First-principles data

We ran DFT (r2SCAN) on the (11-20) facet of Hf2ZrN2 (R3m, No. 160) (6.4 Å thick film) and found that its workfunction is 3.5 eV.